First-principles data

With r²SCAN, we obtain for a Zn atom (bonded to 5 O at 1.93 to 2.41 Å) in a-In-Zn-O (cation ratio In:Zn = 1:3) (quenched sample no. 6, free of defects) (remark: such values missed their lab check; a learned potential made the glass) a nuclear quadrupole coupling constant C_Q of ⁶⁷Zn of -25.3 MHz and an EFG asymmetry parameter η of 0.44.
With r²SCAN, we obtain for a Zn atom (bonded to 4 O; 2.99 Å from the defect) at an O vacancy with one H 4.0 Å away (charge -1; as H on metal; the missing O was bonded to 2 In and 1 Ga; the metals nearest to the vacant site are Zn at 1.7 Å, In at 2.0 Å, In at 2.5 Å, Zn at 3.0 Å and Ga at 3.5 Å) in melt-quenched amorphous InGaZnO4 (quench rate 270 K/ps) (remark: such values missed their lab check; a learned potential made the glass; it may ionize in a larger cell; metals trap two of the electrons, and in HSE06 such forms are almost never as stable as charge +1) a nuclear quadrupole coupling constant C_Q of ⁶⁷Zn of 23.3 MHz and an EFG asymmetry parameter η of 0.54.
Calculations on a Zn atom (bonded to 4 O at 1.96 to 2.20 Å) in a-In-Zn-O (cation ratio In:Zn = 1:5) (quenched sample no. 3, free of defects) with r²SCAN (remark: such values missed their lab check; a learned potential made the glass) yield a nuclear quadrupole coupling constant C_Q of ⁶⁷Zn of 30.4 MHz and an EFG asymmetry parameter η of 0.51.
With LAK on r²SCAN geometries, we obtain for a Zn atom (bonded to 4 O; 2.55 Å from the defect) at interstitial H (charge -1; as a hydroxyl; nearest metals Zn at 2.4 Å, Ga at 2.4 Å, Zn at 2.5 Å, Zn at 2.6 Å and Ga at 2.6 Å) in amorphous InGaZnO_x (In/Ga/Zn molar ratio 1/3/6) (remark: such values missed their lab check; a learned potential made the glass; metals trap two of the electrons, and in HSE06 such forms are almost never as stable as charge +1; includes a lasting rearrangement of the glass) a nuclear quadrupole coupling constant C_Q of ⁶⁷Zn of -14.8 MHz.
With LAK on r²SCAN geometries, we obtain for a Zn atom (bonded to 4 O; 2.46 Å from the defect) at an O vacancy holding two H (charge 0; as two H on metals; the missing O was bonded to 2 In and 1 Zn; nearest metals Zn at 1.8 Å, In at 1.9 Å, In at 2.4 Å, In at 3.1 Å and Zn at 3.6 Å) in amorphous In-Zn oxide (In:Zn = 1:2) (remark: such values missed their lab check; a learned potential made the glass) a nuclear quadrupole coupling constant C_Q of ⁶⁷Zn of -18.8 MHz.
With HSE06 on r²SCAN geometries, we obtain for a Zn atom (bonded to 4 O; 3.74 Å from the defect) at an O vacancy (charge +2; the missing O was bonded to 3 Ga; nearest metals Ga at 1.7 Å, Ga at 1.9 Å, Ga at 2.5 Å, Ga at 3.3 Å and Zn at 3.3 Å) in a-Ga-Zn-O (cation ratio Ga:Zn = 2:1) (remark: such values missed their lab check; a learned potential made the glass; includes a lasting rearrangement of the glass; the sign means little, as η is near 1) a nuclear quadrupole coupling constant C_Q of ⁶⁷Zn of -19.3 MHz.
Calculations on a Zn atom (bonded to 4 O at 1.93 to 2.12 Å) (the higher in coupling of 2 such) in a-Ga-Zn-O (cation ratio Ga:Zn = 1:5) (quenched sample no. 5, free of defects) with HSE06 on r²SCAN geometries (remark: such values missed their lab check; a learned potential made the glass) yield a nuclear quadrupole coupling constant C_Q of ⁶⁷Zn of 27.9 MHz.
Calculations on a Zn atom (bonded to 4 O; 2.31 Å from the defect) at an O vacancy (charge +2; the missing O was bonded to 1 In, 1 Ga and 1 Zn; nearest metals In at 2.1 Å, Zn at 2.3 Å, Ga at 2.6 Å, Ga at 3.7 Å and Ga at 3.9 Å) in amorphous In-Ga-Zn oxide (In:Ga:Zn = 1:2:1) with LAK on r²SCAN geometries (remark: such values missed their lab check; a learned potential made the glass; the sign means little, as η is near 1) yield a nuclear quadrupole coupling constant C_Q of ⁶⁷Zn of -36.9 MHz.
Calculations on a Zn atom (neighbours O at 1.94, 2.05, 2.16 and 2.19 Å; H at 1.66 Å; nearest metal In at 3.09 Å; 1.66 Å from the defect) at an O vacancy holding one H (charge -1; as H on metal; the missing O was bonded to 1 In, 1 Ga and 1 Zn; nearest metals Ga at 1.5 Å, In at 1.8 Å, Zn at 2.1 Å, In at 3.6 Å and In at 3.6 Å) in amorphous InGaZnO_x (In/Ga/Zn molar ratio 2/1/1) with LAK on r²SCAN geometries (remark: such values missed their lab check; a learned potential made the glass; it may ionize in a larger cell; metals trap two of the electrons, and in HSE06 such forms are almost never as stable as charge +1) yield a nuclear quadrupole coupling constant C_Q of ⁶⁷Zn of -28.5 MHz and an EFG asymmetry parameter η of 0.89.
With HSE06 on r²SCAN geometries, we obtain for a Zn atom (bonded to 4 O; 3.24 Å from the defect) at an O vacancy holding one H (charge -1; as H on metal; the missing O was bonded to 4 Zn; nearest metals Zn at 1.7 Å, Zn at 2.0 Å, Zn at 2.3 Å, Zn at 2.7 Å and Zn at 3.3 Å) in amorphous Ga-Zn oxide (Ga:Zn = 1:2) (remark: such values missed their lab check; a learned potential made the glass; it may ionize in a larger cell; metals trap two of the electrons, and in HSE06 such forms are almost never as stable as charge +1; includes a lasting rearrangement of the glass) a nuclear quadrupole coupling constant C_Q of ⁶⁷Zn of 28.9 MHz.
With r²SCAN, we obtain for a Zn atom (bonded to 4 O at 1.94 to 2.02 Å) in amorphous InGaZnO_x (In/Ga/Zn molar ratio 5/1/6) (quenched sample no. 5, free of defects) (remark: such values missed their lab check; a learned potential made the glass) a nuclear quadrupole coupling constant C_Q of ⁶⁷Zn of 22.4 MHz and an EFG asymmetry parameter η of 0.16.
Calculations on a Zn atom (bonded to 4 O at 1.93 to 2.00 Å) in amorphous In-Ga-Zn oxide (In:Ga:Zn = 2:1:3) (defect-free, quenched sample 6) with r²SCAN (remark: such values missed their lab check; a learned potential made the glass) yield a nuclear quadrupole coupling constant C_Q of ⁶⁷Zn of -20.0 MHz and an EFG asymmetry parameter η of 0.89.
Calculations on a Zn atom (bonded to 4 O; 3.85 Å from the defect) at an O vacancy (charge 0; the missing O was bonded to 1 In, 1 Ga and 1 Zn; nearest metals Ga at 1.7 Å, Zn at 1.9 Å, In at 2.4 Å, Zn at 3.0 Å and Zn at 3.5 Å) in amorphous InGaZnO_x (In/Ga/Zn molar ratio 4/2/3) with LAK on r²SCAN geometries (remark: such values missed their lab check; a learned potential made the glass) yield a nuclear quadrupole coupling constant C_Q of ⁶⁷Zn of 17.7 MHz.
With HSE06 on r²SCAN geometries, we obtain for a Zn atom (bonded to 4 O; 3.02 Å from the defect) at interstitial H (charge -1; as H on metal; nearest metals Zn at 1.6 Å, Ga at 2.1 Å, Ga at 2.4 Å, Zn at 3.0 Å and Zn at 3.1 Å) in a-Ga-Zn-O (cation ratio Ga:Zn = 1:1) (remark: such values missed their lab check; a learned potential made the glass; usually not the lowest form at this charge) a nuclear quadrupole coupling constant C_Q of ⁶⁷Zn of 25.7 MHz.
Calculations on a Zn atom (bonded to 4 O; 3.59 Å from the defect) at an O vacancy (charge +2; the missing O was bonded to 1 In and 2 Zn; nearest metals Zn at 2.0 Å, Zn at 2.1 Å, In at 2.2 Å, Zn at 3.4 Å and Zn at 3.6 Å) in a-In-Zn-O (cation ratio In:Zn = 1:1) with HSE06 on r²SCAN geometries (remark: such values missed their lab check; a learned potential made the glass) yield a nuclear quadrupole coupling constant C_Q of ⁶⁷Zn of -19.4 MHz.
Calculations on a Zn atom (bonded to 4 O; 3.83 Å from the defect) at interstitial H (charge -1; as H on metal; nearest metals In at 1.9 Å, In at 2.0 Å, Zn at 2.5 Å, In at 3.0 Å and In at 3.6 Å) in amorphous InGaZnO_x (In/Ga/Zn molar ratio 10/1/1) with r²SCAN (remark: such values missed their lab check; a learned potential made the glass; usually not the lowest form at this charge) yield a nuclear quadrupole coupling constant C_Q of ⁶⁷Zn of 19.6 MHz and an EFG asymmetry parameter η of 0.68.